Simulation summary

According to DFT (PBEsol), V_{O}[0] (site 4 of 4) in CaPbTi2O6 in #25 (30-atom host supercell) has a mean radial shift ⟨Δr⟩ of the defect's first neighbours (negative if inward) of 0.065 Å and a max. displacement of host atoms of 0.188 Å.

At the DFT (PBE) level, V_{Cr}[0] in TiCrN2 in #123 (32-atom host supercell) shows a mean radial shift ⟨Δr⟩ of the defect's first neighbours (negative if inward) of 0.075 Å and a max. displacement of host atoms of 0.089 Å.

According to DFT (PBEsol), V_{Cd}[0] in ordered CdSe0.75S0.25 in #215 (32-atom host supercell) has a mean radial shift ⟨Δr⟩ of the defect's first neighbours (negative if inward) of -0.212 Å and a max. displacement of host atoms of 0.263 Å.

According to r²SCAN+D3(BJ), V_{S}[0] (site 1 of 4) in ordered W0.5Mo0.5SSe in #156 (36-atom host supercell) has a mean radial shift ⟨Δr⟩ of the defect's first neighbours (negative if inward) of 0.010 Å and a max. displacement of host atoms of 0.106 Å.

According to DFT (PBEsol), V_{Ni}[0] in hexagonal Ni3Sn (24-atom host supercell) has a mean radial shift ⟨Δr⟩ of the defect's first neighbours (negative if inward) of -0.015 Å and a max. displacement of host atoms of 0.081 Å.

At the DFT (PBEsol) level, V_{Cd}[0] (next to 4 Se) in ordered Zn0.5Cd0.5Se0.75Te0.25 in #156 (32-atom host supercell) shows a mean radial shift ⟨Δr⟩ of the defect's first neighbours (negative if inward) of -0.235 Å and a max. displacement of host atoms of 0.282 Å.

According to r²SCAN+D3(BJ), a neutral W vacancy in WTaS3Se in P3m1 (24-atom cell) has a mean radial shift ⟨Δr⟩ of the defect's first neighbours (negative if inward) of 0.026 Å and a max. displacement of host atoms of 0.141 Å.

At the DFT (PBEsol) level, Mn_{In}[0] in spinel MnIn2O4 (28-atom host supercell) shows a mean radial shift ⟨Δr⟩ of the defect's first neighbours (negative if inward) of -0.121 Å and a max. displacement of host atoms of 0.215 Å.

According to DFT (r2SCAN), V_{Sr}[0] in SrH2 in #225 (24-atom host supercell) has a mean radial shift ⟨Δr⟩ of the defect's first neighbours (negative if inward) of 0.328 Å and a max. displacement of host atoms of 0.328 Å.

At the DFT (PBEsol) level, V_{F}[0] (2-fold site) in TlAlF4 in #140 (24-atom host supercell) shows a mean radial shift ⟨Δr⟩ of the defect's first neighbours (negative if inward) of 0.007 Å and a max. displacement of host atoms of 0.132 Å.

According to DFT (PBEsol), V_{In}[0] in CuAu-type In0.5Ga0.5P (32-atom host supercell) has a mean radial shift ⟨Δr⟩ of the defect's first neighbours (negative if inward) of -0.286 Å and a max. displacement of host atoms of 0.360 Å.

According to DFT (PBE), V_{N}[0] in ZrN in #139 (biaxially strained by +3% in the (001) plane, cell of 32 atoms) has a mean radial shift ⟨Δr⟩ of the defect's first neighbours (negative if inward) of 0.065 Å and a max. displacement of host atoms of 0.087 Å.

According to DFT (r2SCAN), S_{Te}[0] (site 1 of 2) in ordered PbS0.25Se0.25Te0.5 in #25 (32-atom host supercell) has a mean radial shift ⟨Δr⟩ of the defect's first neighbours (negative if inward) of -0.139 Å and a max. displacement of host atoms of 0.314 Å.

According to DFT (PBEsol), V_{Si}[0] (site 2 of 5) in ordered Sn0.125Si0.875 in #35 (24-atom host supercell) has a mean radial shift ⟨Δr⟩ of the defect's first neighbours (negative if inward) of -0.422 Å and a max. displacement of host atoms of 1.975 Å.

At the DFT (r2SCAN) level, V_{Sr}[0] (next to 6 Sn) in SrInSn in #194 (36-atom host supercell) shows a mean radial shift ⟨Δr⟩ of the defect's first neighbours (negative if inward) of -0.034 Å and a max. displacement of host atoms of 0.109 Å.

At the rev-vdW-DF2 level, V_{Mo}[0] (next to 3 S and 3 Te) in ordered MoS0.5Te1.5 in #156 (24-atom host supercell) shows a mean radial shift ⟨Δr⟩ of the defect's first neighbours (negative if inward) of -0.025 Å and a max. displacement of host atoms of 0.158 Å.

At the DFT (PBEsol) level, V_{Mg}[0] in MgNiH2 in #123 (+1% biaxial strain in the (001) plane of the ordered structure, 32-atom supercell) shows a mean radial shift ⟨Δr⟩ of the defect's first neighbours (negative if inward) of -0.092 Å and a max. displacement of host atoms of 0.148 Å.

At the DFT (PBE) level, V_{Nb}[0] in TiNbSi4 in #38 (30-atom host supercell) shows a mean radial shift ⟨Δr⟩ of the defect's first neighbours (negative if inward) of -0.118 Å and a max. displacement of host atoms of 0.199 Å.

According to DFT (PBEsol), Ni_{Rh}[0] in RhNiAl2 in #123 (32-atom host supercell) has a mean radial shift ⟨Δr⟩ of the defect's first neighbours (negative if inward) of -0.028 Å and a max. displacement of host atoms of 0.042 Å.

According to DFT (PBE), Sn_{Ge}[0] (6-fold site) in SnGe2N4 in #74 (28-atom host supercell) has a mean radial shift ⟨Δr⟩ of the defect's first neighbours (negative if inward) of 0.097 Å and a max. displacement of host atoms of 0.116 Å.

At the DFT (r2SCAN) level, V_{Be}[0] in zinc-blende BeS (54-atom host supercell) shows a mean radial shift ⟨Δr⟩ of the defect's first neighbours (negative if inward) of 0.079 Å and a max. displacement of host atoms of 0.079 Å.

At the DFT (PBEsol) level, V_{As}[0] in ordered Ga0.5Al0.5As0.5Sb0.5 in #160 (28-atom host supercell) (remark: doubtful) shows a mean radial shift ⟨Δr⟩ of the defect's first neighbours (negative if inward) of -0.530 Å and a max. displacement of host atoms of 1.654 Å.

At the DFT (r2SCAN) level, V_{N}[0] in WRuN in #129 (24-atom host supercell) shows a mean radial shift ⟨Δr⟩ of the defect's first neighbours (negative if inward) of -0.001 Å and a max. displacement of host atoms of 0.097 Å.

According to DFT (PBEsol), V_{In}[0] in rock-salt InP in #225 (32-atom host supercell) has a mean radial shift ⟨Δr⟩ of the defect's first neighbours (negative if inward) of 0.140 Å and a max. displacement of host atoms of 0.140 Å.